Within RPBE//rev-vdW-DF2, the H-elimination step cyclo[CH2CH2CH2CH2CH2]* → cyclo[CH2CH2CH2CH2CH]* + H* on an Mo(321) slab is found to have an E_a,app (from the gas-phase reactant) of 0.77 eV.
Within optB88-vdW//rev-vdW-DF2, the reaction Ru(C6H6)(chd)* → Ru(cyclo[CCHCHCHCHCH])(chd)* + H* on Ru(0001) precovered with 3.8 NH per nm² (1.59 nm² cell, chd: 1,3-cyclohexadiene) (remark: the same calculation in rev-vdW-DF2 missed its lab check on clean surfaces' barriers; any barrier to entering the layer is left out) is found to have an E_a,app (from the gas-phase reactant) of -0.30 eV.